Calculated properties

With HSE06, we obtain for Sc3RhGaAl2SnGe (Ima2) (remark: doubtful: it includes the strain energy of another functional's geometry) an energy per atom referenced to the Pm atomic arrangement of 1.877 meV per atom. With PET-OMat-S (machine-learned potential), we obtain for Bi2InSn2Tl (Pc) an energy per atom referenced to the Pm atomic arrangement of 1.640 meV per atom. Calculations on Au2InSb (P-1) with TM (remark: doubtful: it includes the strain energy of another functional's geometry) yield an energy per atom referenced to the Pm atomic arrangement of 2.508 meV per atom. Calculations on ordered ZnS0.5Se0.5 (Pmn2_1) with r2SCAN yield an energy per atom referenced to the Pm atomic arrangement of -1.933 meV per atom. Calculations on AgCuSe4Y2 (C2/m) (ordered C2/m structure with 0% unlike-atom pairs) with PBEsol yield an energy per atom referenced to the Pm atomic arrangement of 4.483 meV per atom. With LDA, we obtain for H2SSe3V2 (R3m) (remark: doubtful: it includes the strain energy of another functional's geometry) an energy per atom referenced to the Pm atomic arrangement of -1.610 meV per atom. With HISS, we obtain for Pb3GeSe4 (Pm) (P1 order) (remark: doubtful: it includes the strain energy of another functional's geometry) an energy per atom referenced to the Pm atomic arrangement of -0.029 meV per atom. Calculations on AlInGa2PSb3 (P1) (P1 order with 83% unlike pairs) with r2SCAN yield an energy per atom referenced to the Pm atomic arrangement of -4.452 meV per atom. Calculations on PdPt3Si4 (Cc) with HISS (remark: doubtful: it includes the strain energy of another functional's geometry) yield an energy per atom referenced to the Pm atomic arrangement of -2.218 meV per atom. With MS0, we obtain for In4N3P (Cm) an energy per atom referenced to the Pm atomic arrangement of -2.813 meV per atom. Calculations on MgNa2S3SeZr (C2/m) (ordered C2/m structure with 50% unlike-atom pairs) with HSE12s (remark: doubtful: it includes the strain energy of another functional's geometry) yield an energy per atom referenced to the Pm atomic arrangement of -6.889 meV per atom. With PBEsol, we obtain for Ba2Pd2S3Se (Ima2) an energy per atom referenced to the Pm atomic arrangement of -0.906 meV per atom. With HSE06, we obtain for Al2GaIn3Sb6 (Cm) (ordered Cm structure with 50% unlike-atom pairs) an energy per atom referenced to the Pm atomic arrangement of 0.100 meV per atom. Calculations on PdPtNi2Si4 (P1) (P1 order with 33% unlike pairs) with HSE06 (remark: doubtful: it includes the strain energy of another functional's geometry) yield an energy per atom referenced to the Pm atomic arrangement of -2.394 meV per atom. Calculations on ordered MoS0.5Se1.5 (P-1) with PET-OMat-S (machine-learned potential) (remark: doubtful: it includes the strain energy of another functional's geometry) yield an energy per atom referenced to the Pm atomic arrangement of -1.290 meV per atom. With HSE12, we obtain for Hf3TiRh4Si4 (Cm) (remark: doubtful: it includes the strain energy of another functional's geometry) an energy per atom referenced to the Pm atomic arrangement of 1.105 meV per atom. With LDA, we obtain for GeNiRhSi3 (Cm) (remark: doubtful: it includes the strain energy of another functional's geometry) an energy per atom referenced to the Pm atomic arrangement of 5.755 meV per atom. With LDA, we obtain for MgZnO2 (Pmn21) an energy per atom referenced to the Pm atomic arrangement of 0.581 meV per atom. Calculations on Na2S3Sb2Se (C2/m) with PBEsol yield an energy per atom referenced to the Pm atomic arrangement of -0.117 meV per atom. With B3LYP, we obtain for AcLaSeTe3Tl2 (Cm) (ordered Cm structure with 50% unlike-atom pairs) (remark: doubtful: it includes the strain energy of another functional's geometry) an energy per atom referenced to the Pm atomic arrangement of 3.136 meV per atom.